Calculations on monoclinic BaCoPaO5 (space group C2/c) with r2SCAN+U yield an atomic volume of 16.6 Å³/atom.
With r2SCAN+U, we obtain for triclinic C16H12K2N4O22U (space group P-1) an atomic volume of 11.5 Å³/atom.
With r²SCAN, we obtain for orthorhombic Sr3Si5 (space group Fdd2) an atomic volume of 25.6 Å³/atom.
With r²SCAN, we obtain for tetragonal CuAg3Zn12 (space group P4/mmm) an atomic volume of 14.4 Å³/atom.